Calculated properties

We ran a study of an altermagnet's splitting in HSE06 (with r2SCAN's k-mesh correction) on FeSrON in I2₁2₁2₁, no. 24 and found that its HSE06-calculated average altermagnetic (AM) splitting of opposite-spin bands is 0.063 eV. When CoNi₂Li₃O₆ in C2/m, no. 12 is calculated with r2SCAN+U, the maximum local magnetic moment is 0.97 μB, the magnetization is 0.23 T and the min(E_non-FM) − E_FM is 1 meV per magnetic atom. We ran DFT-r2SCAN on antiperovskite SnBa₃O in Pm3̄m, no. 221 and found that its net magnetic moment μ is 0.0 μ_B/atom. We ran r2SCAN+rVV10 on TcNbPbKO₆ in P4mm, no. 99 and found that its formation energy from the elements is -2.2 eV per atom.